Computed values

PET-OMat-S (machine-learned potential) gives TaVN2 (space group Imm2) an isotropic shear modulus μ (Hill approximation) of 228.2 GPa, a Young's modulus (Voigt–Reuss–Hill average) of 558.3 GPa, a Poisson's ratio (Voigt–Reuss–Hill average) of 0.223, an isotropic aggregate VP of 7.646 km s⁻¹, a polycrystalline transverse sound velocity of 4.566 km s⁻¹ and a Debye temperature from elastic constants of 701.7 K.
GGA-PBEsol gives tetragonal PbNaAs (space group No. 131) a V/N of 30.1 Å^3/atom.
GFN1-xTB (tight binding) predicts that hexagonal NbS2 (space group No. 194) has a density of states within about 0.2 eV of the Fermi energy of 1.383 states/eV per atom.
PW91 predicts that TiFeO3 (space group Cmcm) has a net magnetic moment μ of 0.80 μ_B/atom.
r²SCAN predicts that an atomically thin sheet of MoWO6 (+1% biaxial strain in its plane) has a computed min. direct gap of 2.762 eV.
PET-OMAD-S (machine-learned potential) gives trigonal HfGeCSi (space group No. 156) an isotropic shear modulus μ (Hill approximation) of 46.04 GPa, a Young's modulus (Voigt–Reuss–Hill average) of 120.8 GPa, a stiffness matrix element C11 of 198.4 GPa, a stiffness matrix element C12 of 125.7 GPa, a stiffness matrix element C13 of 44.22 GPa and a stiffness matrix element C33 of 164.2 GPa.
HSE predicts that tetragonal TiSnBa2O6 (space group No. 123) has a computed band gap Eg of 3.22 eV.
RPBE predicts that tetragonal HgPbSe2 (space group No. 115) has a V/N of 37.2 Å^3/atom.
GGA-PBEsol predicts that orthorhombic GaTh (space group No. 62) has a computed band gap Eg of 0.00 eV.
GLLB-SC predicts that tetragonal PbCdO2 (space group No. 99) (at 6 GPa) has an average electron effective mass of 0.67 mₑ.
DFT-LDA predicts that tetragonal WCaBa2O6 (space group No. 87) has a lowest optical-branch frequency at the BZ center (negative for an imaginary mode) of 47.97 cm⁻¹, a relative permittivity εr (electronic contribution, averaged over directions) of 4.625, a n_avg (long-wavelength limit, mean over directions) of 2.151 and a refractive index difference ne − no of 0.018.
GLLB-SC predicts that tetragonal HgF (space group No. 139) has a computed min. direct gap of 3.222 eV.
rev-vdW-DF2 gives hexagonal AlB5N6 (space group No. 189) (+3% uniaxial strain along [1-100], other dimensions held) a computed band gap Eg of 3.65 eV.
DFT-LDA predicts that half-Heusler SnAuSc (+3% uniaxial strain along [001], other dimensions held) (remark: doubtful: the gap is so narrow that the bands may be crossed or inverted) has a computed band gap Eg of 0.09 eV.
GGA-PBEsol predicts that monoclinic NbTaLi2O6 (space group No. 5) (-0.5% uniaxial strain along [001]) has a unit cell dimension a of 5.038 Å, a lattice constant b of 9.596 Å, a lattice parameter c of 5.019 Å, a calculated density of 5.378 g/cm³, a mean nearest-neighbour distance of 1.979 Å and a shortest O nearest-neighbour distance of 1.948 Å.
HSE06@PBE gives In3Al3PAs5 (space group Cm) a computed min. direct gap of 1.512 eV.